| Compound | Case | Functional | Remark | Result |
|---|---|---|---|---|
| Cr_Zr defect in a free-standing 1T-ZrS2 monolayer | - | rev-vdW-DF2 | depends on the cell's size; one charge is never the lowest in HSE06 (negative U); such values missed their lab check | transition level ε(0/+1) measured from the VBM -0.28 eV; donor ionization energy (0/+1) 1.42 eV; ε(+1/0) vs. vacuum -6.88 eV |
| amorphous In-Ga oxide (In:Ga = 1:1) | Ga atom (bonded to 4 O; 3.57 Å from the defect) at interstitial H (charge +1; as a hydroxyl; nearest metals Ga at 2.5 Å, Ga at 2.7 Å, In at 2.7 Å, In at 2.7 Å and Ga at 2.8 Å) | DFT-r2SCAN | such values missed their lab check; a learned potential made the glass | ⁷¹Ga quadrupolar coupling constant C_Q 15.5 MHz; EFG asymmetry parameter η 0.57 |
| Al(CH3)3 on the Al-terminated (100) surface of RuAl | - | rev-vdW-DF2 | - | shortest Al-Al bond length at the adsorbate/surface interface 2.60 Å; shortest adsorbate-to-substrate Al–Ru bond distance 2.65 Å; shortest adsorbate-to-substrate C–Al bond distance 2.27 Å; maximum Al-C bond length within the adsorbate 2.13 Å |
| SiCl2 adsorbed on the O-precovered (10.2 nm⁻²), Co/Si-terminated CoSi(100) surface | simulation cell of 1.17 nm² in the surface plane | rev-vdW-DF2 | this method missed its lab check on clean surfaces; the surface itself rearranges; the layer rearranges into a lower form than its reference; the layer has a lower arrangement that the search missed; may include a further rebuilding of the surface | ΔE_ads (negative for stable adsorption) -2.16 eV; adsorption energy relative to that on the clean surface (positive = destabilized) 0.26 eV |